{"compound": "Ti5In4Ge (titanium indium germanide)", "space_group": "P4/mmm, tetragonal", "method": "OFR2", "density of states within about 0.2 eV of the Fermi level [states/eV per atom]": 0.721}
{"compound": "CaNiO2 (calcium nickel oxide)", "space_group": "P4/mmm, tetragonal", "method": "rMS-RPBEl", "net magnetic moment [μB/atom]": 0.05}
{"compound": "Mo3S4Te2", "space_group": "P3m1", "system": "-1% biaxial strain in the (0001) plane", "method": "r2SCAN+D3(BJ)", "energy relative to the unstrained cell [meV/atom]": 3.360, "mean in-plane stress, positive in tension [GPa]": -2.478}
{"compound": "Ta5Ag intermetallic", "space_group": "C2/m, monoclinic", "method": "HSE06 hybrid DFT", "density of states within about 0.2 eV of the Fermi level [states/eV per atom]": 0.612}
{"compound": "Cu3Ga2Sn intermetallic", "space_group": "Amm2, orthorhombic", "method": "r2SCAN meta-GGA", "density [g/cm³]": 8.030, "mean distance to the nearest neighbour [Å]": 2.602, "lattice constant a [Å]": 3.933, "lattice constant b [Å]": 3.939, "lattice constant c [Å]": 11.98, "mean distance from the Ga site to its 13 nearest neighbours [Å]": 2.904}
{"compound": "CuMnPO5", "space_group": "P-1", "method": "GW (G0W0@HSE06)", "computed band gap [eV]": 3.83}
{"compound": "Pt2CoAl4 intermetallic", "space_group": "P4/mmm, tetragonal", "method": "MACE-MPA-0 (machine-learned potential)", "volume [Å³/atom]": 15.0}
{"compound": "europium diselenide", "space_group": "P4/nmm, tetragonal", "method": "PBEsol+SOC", "density of states within about 0.2 eV of the Fermi level [states/eV per atom]": 1.760, "largest spin moment on one atom [μB]": 6.281, "largest orbital moment on one atom, in size [μB]": 0.633}
{"compound": "TaNb3W2Mo6", "space_group": "Immm", "method": "DFT (PBEsol)", "formation energy [eV/atom]": -0.09}
{"compound": "iron digermanide", "space_group": "I4/mcm, tetragonal", "method": "rVV10", "net magnetic moment [μB/atom]": 0.42}
{"compound": "AgCuAu3Sn3 intermetallic", "space_group": "P3m1, trigonal", "system": "(10-10) biaxial strain, ε = -1.5%", "method": "vdW-DF2", "density of states within about 0.2 eV of the Fermi level [states/eV per atom]": 0.375}
{"compound": "AuLi4 intermetallic", "space_group": "I4/m, tetragonal", "method": "BEEF-vdW", "volume [Å³/atom]": 16.2}